| compound | space group | functional | result |
|---|---|---|---|
| orthorhombic AlRhLa | Pbcm, #57 | r²SCAN | mean Bader basin volume V_Bader of La 23.1 Å³; mean Bader basin volume V_Bader of Rh 28.4 Å³; mean Bader basin volume V_Bader of Al 12.8 Å³ |
| orthorhombic AgCa3P | Pnma, #62 | r2SCAN+rVV10 | shortest Ca–P bond length 2.89 Å; shortest Ca–Ag bond length 3.02 Å |
| orthorhombic NiYLa2 | Cmcm, #63 | r²SCAN | La 5d electron count per atom (filled states) 2.5; occupied La 5d band center relative to the Fermi level -1.44 eV; La 4f electron count per atom (filled states) 0.2; occupied La 4f band center relative to the Fermi level -1.22 eV; Y 4d electron count per atom (filled states) 1.8; occupied Y 4d band center relative to the Fermi level -1.06 eV |
| rhombohedral Ti4MnSe8 | R-3m, #166 | r²SCAN | cell volume per atom 22 Å3/atom |